Computed values

With PET-OMAD-S (machine-learned potential), we obtain for CoPSe (P2_1/c) (pressurized to 12 GPa) a volume per atom of 13.5 Å3/atom. With GGA-PBEsol, we obtain for IrNi12Ga3 (P4/mmm) a volume per atom of 11.1 Å3/atom. Calculations on Hf3Mo2Se9Te (P3m1) (at 0.5 GPa) with rVV10 yield a volume per atom of 24.0 Å3/atom. With PET-OMat-S (machine-learned potential), we obtain for In4B2N4AsP (Cm) a volume per atom of 14.9 Å3/atom. Calculations on Ta8Co3NiAl12 (R-3m) (pressurized to 5 GPa) with EAM (force field) (remark: doubtful: it relaxed to a cell whose proportions differ from the given one's by over 8%) yield a volume per atom of 15.4 Å3/atom. Calculations on Sc4PtNi2Ga (R-3m) with HSE06 hybrid DFT yield a volume per atom of 17.1 Å3/atom. With GGA-PBEsol, we obtain for NiPtAu2Ag4 (Pm) (biaxially strained by -1.5% in the (001) plane) a volume per atom of 15.4 Å3/atom. Calculations on Mg2VO3 (Immm) (under uniaxial strain of +1% in the [010] direction) with GGA-PBEsol yield a volume per atom of 9.4 Å3/atom.